DFT results

Q: What does transition-state theory on rev-vdW-DF2//r2SCAN+rVV10 give for the reaction Ru(tmm)(CO)3 → Ru(tmm)(CO)2* + CO* (Ru(tmm)(CO)3 = tricarbonyl(trimethylenemethane)ruthenium) at a full inhibitor layer of aniline (bound by aniline → C6H6N* + ½ H2; 5.4 per nm²), less one molecule per cell, on pristine Cu(111) (1.48 nm² cell, gas at 10 Pa) (remark: not checked against measurements; a surface atom is drawn up, over an unknown barrier; from a constrained structure, not a true saddle; with estimated vibrations)?
A: The log10 of the rate constant of the reaction from the adsorbed state in s⁻¹ (250 °C) is -17.5.

Q: What does transition-state theory on rev-vdW-DF2//r2SCAN+rVV10 give for the reaction [C2H4S2]H* + Ru(EtCp)2 → [C2H4S2]Ru(EtCp)* + EtCpH (Ru(EtCp)2 = bis(ethylcyclopentadienyl)ruthenium) at a full inhibitor layer of 1,2-ethanedithiol (bound by ethanedithiol → C2H5S2* + ½ H2; 3.4 per nm²) on bare TiN(100) (1.78 nm² cell, gas at 10 Pa) (remark: not checked against measurements; an unconfirmed saddle; other bonds change too; the reference layer relaxed to a lower form; with estimated vibrations)?
A: The Arrhenius activation energy of the reaction from the adsorbed state (250 °C) is 2.32 eV, the log10 of the rate constant of the reaction from the adsorbed state in s⁻¹ (250 °C) is -8.9, the log10 of the reverse rate constant in s⁻¹ (250 °C) is 2.0 and the log10 of the reaction probability per collision (250 °C) is -20.6.